| Crystal | Symmetry | System | Method | Zero-phonon line for hole capture in charge state -1 [eV] | Franck-Condon shift d_FC for capture of a hole by a center of charge -1 [eV] | Average phonon energy for hole capture in charge state -1 [meV] | Lower-bound Huang-Rhys factor for capture of a hole by the defect with charge -1 | Classical barrier height E_b for nonradiative h⁺ capture at q = -1 [eV] | PL band maximum ħω_max for radiative capture of a VBM hole in charge state -1 [eV] |
|---|---|---|---|---|---|---|---|---|---|
| Ag2Al2TeS3 | C2 | S vacancy, site 4c at 0.25 0.29 0.7 | r2SCAN with HSE06 band edges | 2.29 | 0.30 | 28 | 10.8 | 3.31 | 1.99 |